Computed values

According to r2SCAN+rVV10, C13H11Cl2NO2S (P-1) has an elastic constant (C24) of 1.3 GPa, an elastic constant (C25) of -0.5 GPa, an elastic constant (C26) of -0.5 GPa, an elastic constant (C34) of 2.3 GPa, an elastic constant (C35) of -3.1 GPa and an elastic constant (C36) of -0.3 GPa.
At the DFT-r2SCAN level, Yb2(C2O4)(HPO3)2·4H2O (P-1) shows an elastic constant (C45) of -4.9 GPa, an elastic constant (C46) of 0.4 GPa and an elastic constant (C56) of 1.8 GPa.
According to DFT-r2SCAN, Hf3TiO8 (I-42m) (remark: elastically unstable) has an elastic constant (C11) of 412 GPa, an elastic constant (C12) of 193 GPa, an elastic constant (C13) of 101 GPa, an elastic constant (C33) of 328 GPa, an elastic constant (C44) of 8.5 GPa and an elastic constant (C66) of -5.4 GPa.
At the DFT-r2SCAN level, Zr4NiSi (I422) shows an elastic constant (C11) of 177 GPa, an elastic constant (C12) of 106 GPa, an elastic constant (C13) of 105 GPa, an elastic constant (C33) of 131 GPa, an elastic constant (C44) of 56.1 GPa and an elastic constant (C66) of 19.2 GPa.
According to DFT-r2SCAN, PbTi(PO4)2 (C2/c) has an elastic constant (C11) of 87.4 GPa, an elastic constant (C12) of 47.2 GPa, an elastic constant (C13) of 23.7 GPa, an elastic constant (C22) of 181 GPa, an elastic constant (C23) of 50.9 GPa and an elastic constant (C33) of 98.3 GPa.
According to DFT-r2SCAN, Pd6AuSn (C2/m) has an elastic constant (C46) of 9.9 GPa.
At the DFT-r2SCAN level, Bi(TeO3)F (Pca21) shows an elastic constant (C44) of 9.1 GPa, an elastic constant (C55) of 34.0 GPa and an elastic constant (C66) of 20.3 GPa.
According to DFT-r2SCAN, Y2Zr3Ni2 (C2/m) has an elastic constant (C46) of -4.8 GPa.
According to DFT-r2SCAN, KCu2H3P2O8F2 (C2/m) has an elastic constant (C11) of 127 GPa, an elastic constant (C12) of 35.2 GPa, an elastic constant (C13) of 28.7 GPa, an elastic constant (C22) of 77.6 GPa, an elastic constant (C23) of 29.3 GPa and an elastic constant (C33) of 59.9 GPa.
According to DFT-r2SCAN, Hf2TaNbGe2 (Immm) has an elastic constant (C11) of 215 GPa, an elastic constant (C12) of 171 GPa, an elastic constant (C13) of 90.8 GPa, an elastic constant (C22) of 211 GPa, an elastic constant (C23) of 96.8 GPa and an elastic constant (C33) of 327 GPa.
At the DFT-r2SCAN level, Pd8Pt2Sn (C2/m) shows an elastic constant (C11) of 281 GPa, an elastic constant (C12) of 171 GPa, an elastic constant (C13) of 128 GPa, an elastic constant (C22) of 232 GPa, an elastic constant (C23) of 182 GPa and an elastic constant (C33) of 277 GPa.
According to DFT-r2SCAN, Ru2ZrAl (Fm-3m) has an elastic constant (C11) of 334 GPa, an elastic constant (C12) of 137 GPa and an elastic constant (C44) of 76.1 GPa.
According to DFT-r2SCAN, CoAlCr4S8 (F-43m) has an elastic constant (C11) of 142 GPa, an elastic constant (C12) of 73.7 GPa and an elastic constant (C44) of 51.1 GPa.
According to DFT-r2SCAN, Nb2Co12P7 (P-6) has an elastic constant (C11) of 390 GPa, an elastic constant (C12) of 194 GPa, an elastic constant (C13) of 163 GPa, an elastic constant (C33) of 354 GPa and an elastic constant (C44) of 128 GPa.
At the DFT-r2SCAN level, LaAu2GeSi (I4mm) shows an elastic constant (C11) of 170 GPa, an elastic constant (C12) of 53.4 GPa, an elastic constant (C13) of 87.2 GPa, an elastic constant (C33) of 167 GPa, an elastic constant (C44) of 59.5 GPa and an elastic constant (C66) of 31.5 GPa.
At the r2SCAN+U level, BaCoTeO6 (C2) shows an elastic constant (C44) of 36.2 GPa, an elastic constant (C55) of 37.8 GPa, an elastic constant (C66) of 58.9 GPa, an elastic constant (C15) of 17.3 GPa, an elastic constant (C25) of -18.4 GPa and an elastic constant (C35) of 0.5 GPa.
At the DFT-r2SCAN level, Nb2Ni3Se8 (Pbam) shows an elastic constant (C11) of 36.6 GPa, an elastic constant (C12) of 12.6 GPa, an elastic constant (C13) of 11.0 GPa, an elastic constant (C22) of 63.5 GPa, an elastic constant (C23) of 14.9 GPa and an elastic constant (C33) of 147 GPa.
At the r2SCAN+rVV10 level, TiTaTe4 (P2/m) shows an elastic constant (C44) of 15.9 GPa, an elastic constant (C55) of 15.9 GPa, an elastic constant (C66) of 36.6 GPa, an elastic constant (C15) of -5.9 GPa, an elastic constant (C25) of 5.8 GPa and an elastic constant (C35) of -0.1 GPa.
At the r2SCAN+rVV10 level, C10H15N3O4 (Pc) shows an elastic constant (C46) of -1.9 GPa.
At the DFT-r2SCAN level, NaIO2F2 (Cmcm) shows an elastic constant (C11) of 76.7 GPa, an elastic constant (C12) of 3.6 GPa, an elastic constant (C13) of 24.4 GPa, an elastic constant (C22) of 59.1 GPa, an elastic constant (C23) of 13.6 GPa and an elastic constant (C33) of 70.2 GPa.
At the DFT-r2SCAN level, Pd6PtAg2 (C2/m) shows an elastic constant (C44) of 73.8 GPa, an elastic constant (C55) of 38.3 GPa, an elastic constant (C66) of 77.3 GPa, an elastic constant (C15) of 31.9 GPa, an elastic constant (C25) of 4.6 GPa and an elastic constant (C35) of -21.5 GPa.
According to DFT-r2SCAN, Ba2Zr3O8 (C2/m) has an elastic constant (C11) of 141 GPa, an elastic constant (C12) of 57.8 GPa, an elastic constant (C13) of 78.8 GPa, an elastic constant (C22) of 206 GPa, an elastic constant (C23) of 99.2 GPa and an elastic constant (C33) of 186 GPa.
At the DFT-r2SCAN level, YMgRhPt (F-43m) (remark: elastically unstable) shows an elastic constant (C11) of 93.6 GPa, an elastic constant (C12) of 136 GPa and an elastic constant (C44) of 47.8 GPa.
According to r2SCAN+rVV10, Y3GaSe6 (Cmc21) has an elastic constant (C11) of 123 GPa, an elastic constant (C12) of 33.8 GPa, an elastic constant (C13) of 36.8 GPa, an elastic constant (C22) of 102 GPa, an elastic constant (C23) of 29.3 GPa and an elastic constant (C33) of 117 GPa.
At the r2SCAN+rVV10 level, InZr2S4 (P2/m) shows an elastic constant (C46) of -0.7 GPa.
According to DFT-r2SCAN, Ca6Cu2Sn7 (C2/m) has an elastic constant (C44) of 35.0 GPa, an elastic constant (C55) of 34.8 GPa, an elastic constant (C66) of 27.4 GPa, an elastic constant (C15) of 2.9 GPa, an elastic constant (C25) of -2.9 GPa and an elastic constant (C35) of 1.2 GPa.
At the DFT-r2SCAN level, La3Pt4Ga7 (C2/m) shows an elastic constant (C11) of 142 GPa, an elastic constant (C12) of 74.3 GPa, an elastic constant (C13) of 70.1 GPa, an elastic constant (C22) of 163 GPa, an elastic constant (C23) of 94.8 GPa and an elastic constant (C33) of 142 GPa.
At the r2SCAN+U level, Ti11O18 (P1) shows an elastic constant (C24) of 6.1 GPa, an elastic constant (C25) of -6.0 GPa, an elastic constant (C26) of 1.1 GPa, an elastic constant (C34) of -2.3 GPa, an elastic constant (C35) of -5.1 GPa and an elastic constant (C36) of 3.3 GPa.
At the r2SCAN+U level, In3WO7 (P1) shows an elastic constant (C44) of 85.2 GPa, an elastic constant (C55) of 74.0 GPa, an elastic constant (C66) of 76.5 GPa, an elastic constant (C14) of -1.0 GPa, an elastic constant (C15) of -1.0 GPa and an elastic constant (C16) of 36.0 GPa.
At the DFT-r2SCAN level, kyanite-type Al2GeO5 shows an elastic constant (C11) of 357 GPa, an elastic constant (C12) of 63.0 GPa, an elastic constant (C13) of 113 GPa, an elastic constant (C22) of 343 GPa, an elastic constant (C23) of 105 GPa and an elastic constant (C33) of 329 GPa.
According to DFT-r2SCAN, AgCrSnSe3 (Cmcm) has an elastic constant (C44) of 16.6 GPa, an elastic constant (C55) of 24.5 GPa and an elastic constant (C66) of 21.3 GPa.
At the DFT-r2SCAN level, NbO2 (C2) shows an elastic constant (C46) of 0.3 GPa.